Computed values

[PET-OMat-S (machine-learned potential)] lithium aluminide [I4_1/amd], Mg_{Li}, biaxial ε_∥ = -0.75% on (001), doping level 1/16: substitution energy = 0.84 eV
[GGA-PBE] Mg3ZnO4 [P4/mmm], H_{i} (q = 0), biaxially strained by +1.6% in the (001) plane, supercell of 32 atoms, pure-element chemical potentials: formation energy = 2.90 eV